Simulation summary

Crystal & Space group & Case & Functional & Remark & Result \\
\hline
a single Mo adatom on Ru(0001) with Ga in a quarter of its top layer & - & - & DFT-PBEsol & the added element's arrangement is assumed & nearest-neighbor Ru distance at the saddle point of the minimum-barrier hop 2.18 Å; perpendicular height at the transition state for the most favourable hop, referenced to the clean surface's highest atom 1.43 Å; Bader charge at the saddle point of the lowest-barrier hop 0.40 e; absolute Hirshfeld spin moment of the adatom at the saddle point of the easiest hop 0.00 Bohr magnetons \\
gallium(III) arsenide & F$\bar{4}$3m, No. 216 & under [110] uniaxial tensile stress & DFT (r2SCAN) & - & smallest gallium–arsenic separation at maximum stress between atoms that were neighbours at zero strain 2.44 Å; longest Ga-As distance at maximum stress among pairs that are neighbours in the undeformed lattice 2.73 Å \\
monoclinic HfO$_{2}$($\bar{1}$11) ALD starting surface with 2.3 terminal hydroxyls and 2.3 bridging hydroxyls (OH) per nm² & - & reaction O-H* + HfCp(NMe2)3 → O-Hf(C5H5)(NMe2)2* + HNMe2 (first ligand exchange), 1.31 nm² slab cell & rev-vdW-DF2//r2SCAN+rVV10 & not checked against measurements; other bonds change too & energy of reaction between isolated reactants and isolated products -2.10 eV; energy of reaction from isolated reactants to adsorbed products, before any product desorbs -1.78 eV \\
gaseous Ir(hfac)(cod) & - & name: (1,5-cyclooctadiene)(hexafluoroacetylacetonato)iridium & ωB97M-V//ωB97X-D3(BJ) & - & change in cation energy upon geometry optimization from the neutral structure -0.16 eV; E(anion, optimized) − E(anion, neutral geometry) -0.37 eV \\
Ga-doped wurtzite Al$_{0.83}$Sc$_{0.17}$N with Ga on 16.7% of cation sites & - & zero external stress, random alloy modelled by one Al$_{32}$Sc$_{8}$Ga$_{8}$N$_{48}$ SQS & DFT (LDA) & the same calculation in r2SCAN+rVV10 missed its lab check & in-plane optical dielectric constant (perpendicular to c) 5.11; electronic dielectric constant along [0001] 5.34 \\
reaction Si(CH3)(N(C(CH3)(NCH3))(CH3))* → SiN(C(CH3)(NCH3))(CH3)* + CH3* on Ir(111) & - & - & harmonic transition-state theory on rev-vdW-DF2 & this method missed its lab check on barriers & log10 k$_{f}$(200 °C) in s⁻¹ -3.4; log10 k$_{f}$(300 °C) in s⁻¹ -0.5; log10 k$_{f}$(400 °C) in s⁻¹ 1.6; log10 k$_{b}$ (s⁻¹ per site, unit coverages) at 300 °C 4.5 \\
clean (100)-oriented TiN surface & - & reaction TiCl4 → TiCl3* + Cl* at a full inhibitor layer of acetic acid (bound by AcOH → C2H3O2* + ½ H2; 5.6 per nm²), less one molecule per cell,, lateral cell area: 1.78 nm² & rev-vdW-DF2//r2SCAN+rVV10 & not checked against measurements; from a constrained structure, not a true saddle & ΔE‡ relative to the separated reactants -0.84 eV; energy barrier with respect to the adsorbed state 0.52 eV; change in transition-state energy due to the inhibitor (inhibited − uninhibited, most favorable site on each) 1.77 eV \\
Ruddlesden-Popper Sr2ZrO4 & - & (001) film at +2% biaxial strain, space group P42/ncm, the ideal Ruddlesden-Popper cell's axes a ≤ b, single domain at 0 K and fixed strain & DFT-PBEsol & not checked against measurements & cross-plane relative permittivity ε$_{r}$ from the D–E chord between ±1 MV/cm 14.1; field-induced polarization perpendicular to the film at 1 MV/cm 1.16 μC cm⁻²; energy stored per unit volume at a through-thickness field of 1 MV/cm 0.58 J/cm³ \\
conversion of Ta(NH)Br* to Ta(HBr)N* on N-terminated ε-TaN(10$\bar{1}$1) & - & - & RPBE//rev-vdW-DF2 & - & activation energy (E$_{a}$) relative to the adsorbed reactant state 3.02 eV \\
cobalt monosilicide & P2$_{1}$3, No. 198 & magnesium substituting for cobalt & DFT (r2SCAN) & - & defect relaxation volume (216-site supercell) 8.5 Å3; distance from the point-defect atom to the closest silicon atom 2.45 Å; Δr(Mg), displacement of the defect atom from the site centre 0.07 Å; net atomic charge of the Mg defect atom from Bader analysis 1.61 e \\
biaxially strained (−3.0%) clean Si(001)-(2×1) & - & neutral Ge atom on Si's site, 2.22 nm² slab cell & rev-vdW-DF2//r2SCAN+rVV10 & r2SCAN+rVV10 missed its lab check & layer-9-to-top-layer segregation energy, negative values favour segregation -0.45 eV; ΔE$_{seg}$ (L9 → L2), <0 favourable -0.04 eV; segregation energy from layer 9 to layer 3 (between dimer rows), negative if favorable -0.04 eV; energy change on moving the atom from the ninth to the third layer, beneath a dimer row 0.00 eV; segregation energy from the ninth to the fourth atomic layer (between the dimer rows), negative if favourable -0.04 eV; segregation energy to the 4th atomic layer from the 9th, under a dimer row (negative = energetically favored) 0.02 eV \\
decomposition of surface-bound SiH$_{2}$Cl to SiHCl* and H* on Ru/Si-terminated CsCl-type RuSi (110) & - & - & rev-vdW-DF2 & not checked against measurements & ΔE of reaction with adsorbates at infinite separation 0.22 eV \\